Simulation summary

formula & symmetry & theory & magnetic moment per atom [μ_B/atom] \\
\hline
TaNiRh2 & P4/mmm & r²SCAN & 0.17 \\
RbMnIO6 & P312 & r²SCAN & 0.00 \\
NpTiS3 & Pnma & r²SCAN & 0.00 \\
Fr$_{2}$IrF$_{6}$ & #139 & r²SCAN & 0.11 \\
YMnAu$_{4}$ & #123 & r²SCAN & 0.00 \\
K$_{3}$PdSc$_{2}$O$_{6}$ & #12 & r²SCAN & 0.00 \\
CuCoMnO$_{4}$ & #91 & r²SCAN+U & 0.43 \\
Na$_{2}$Li$_{2}$MnO$_{4}$ & #12 & r²SCAN+U & 0.33 \\
Ag$_{2}$CuMnCl$_{6}$ & #146 & r²SCAN+U+rVV10 & 0.40 \\
KHg2SeBr8 & P-1 & r²SCAN+rVV10 & 0.00 \\
Ba$_{2}$SrY$_{2}$Cu$_{2}$PtO$_{10}$ & #12 & r²SCAN+U & 0.00 \\
Y$_{3}$In$_{4}$ & #71 & r²SCAN & 0.14 \\
Ca$_{13}$Sc$_{6}$F$_{43}$ & #146 & r²SCAN & 0.02 \\
Tl$_{2}$U$_{3}$TaO$_{12}$ & #2 & r²SCAN+U & 0.06 \\
FeSbTe & Pmn21 & r²SCAN & 0.00 \\
FePd$_{2}$Pt & #11 & r²SCAN & 1.10 \\